Calculated properties

| formula | space group | functional | bulk modulus B0 [GPa] | experiment |
|---|---|---|---|---|
| CsNdTa2O7 | P4/mmm | r²SCAN | 86 | - |
| Sr2Ag2NiO2Se2 | I4/mmm | r²SCAN | 76 | - |
| AgBO2 | C2/c | r2SCAN+rVV10 | 94 | - |
| CaSO4 | P6422, no. 181 | r²SCAN | 66 | CaSO4 (anhydrite): bulk modulus = 54.9 GPa (298 K, adiabatic, isotropic average) |